DFT results

gas-phase dissociation NEtMe2 → CH3N(CH2)CH2CH3 + H, parent molecule: ethyldimethylamine / CCSD(T)//ωB97X-D3(BJ) (remark: not checked against measurements) / bond dissociation energy D_0: 3.92 eV
interstitial O$_{2}$ molecule in amorphous In-Ga-Zn oxide (In:Ga:Zn = 1:3:2), adjacent to a void, where the charge 0 state is a triplet O$_{2}$ molecule with no metal bound to either O / HSE06 (relaxed in HSE06) (remark: a learned potential made the glass; not checked against measurements, and a related check on crystals missed; one site in one model) / correlation energy U: -0.20 eV
tetragonal germanium dioxide, point defect $\mathrm{Ru_{Ge}}$, minimum-energy configuration at every charge state / DD-r²SCAN (remark: the supercell may bias an open shell's anisotropy; not checked against measurements) / rate of change of the formation energy with equibiaxial tensile strain in (001), charge +1, Fermi level at the top of the valence band: -74 meV/% / rate of change of formation energy with axial tensile strain, stress applied along [100] only, charge +1, electron chemical potential at the valence band maximum: -19 meV/%
BCl3 adsorbed on bare C54-TiSi2(001), coverage 0.64 per nm², intact / r²SCAN+rVV10 (remark: the thin slab distorts; the surface is metastable, as it has a lower form) / surface distortion energy: 0.28 eV / distortion energy of the adsorbate, E$_{dist}$,ads: 1.86 eV / interaction term of the adsorption energy, with adsorbate and surface in their deformed geometries: -4.61 eV / adsorption energy contribution from nonlocal vdW correlation: -0.41 eV / change in zero-point energy upon adsorption: 0.00 eV / maximum adsorbate vibrational wavenumber (harmonic approximation): 744 1/cm
gaseous Ta(SH), name: (sulfanyl)tantalum / PBE0-D3(BJ)//ωB97X-D3(BJ) (remark: the singlet is spin-contaminated, so the true gap is probably about twice this; a ground state's spin is unsure) / ΔE(triplet → singlet) excluding zero-point energy: 0.32 eV
gaseous Pt(CO)3(NH3), name: amminetricarbonylplatinum / ωB97M-V//ωB97X-D3(BJ) / Pt 5d AO contribution to the ionized MO (vertical ionization): 60 % / N 2p AO contribution to the ionized MO (vertical ionization): 14 % / C 2p AO contribution to the ionized MO (vertical ionization): 8 % / O 2p AO contribution to the ionized MO (vertical ionization): 6 % / Pt 6s AO contribution to the ionized MO (vertical ionization): 4 % / root-mean-square orbital radius r$_{rms}$ of the electron removed by vertical ionization: 1.6 angstrom
an interstitial O2 molecule in amorphous Ga-Zn oxide (Ga:Zn = 1:1), at a site beside a void where it rests at charge 0 as a triplet O2 molecule, with O bonded to no metal, and O bonded to no metal / DFT-r2SCAN (remark: a learned potential made the glass; not checked against measurements, and a related check on crystals missed; one site in one model; includes a lasting rearrangement of the glass) / (2-/0) charge transition level below the CBM: 0.78 eV / (2-/1-) charge transition level below the CBM: 1.18 eV
a Si dangling bond (backed by two Si and one O) near the interface of HfO2/SiO2 on Si(001), 0.5 Å into the Si from interface 4, the lower (001) face of Si against SiO2, total charge 0, reaction: among the atoms of Si-H + HF, a step that breaks Si-H, O-H and Hf-F and forms Si-F, Hf-H and H-H / RPBE (remark: one path at one site in one model; a more direct path may be much lower; not checked against measurements) / ΔE$_{TS}$ relative to a lone neutral passivated DB and HF gas: 1.37 eV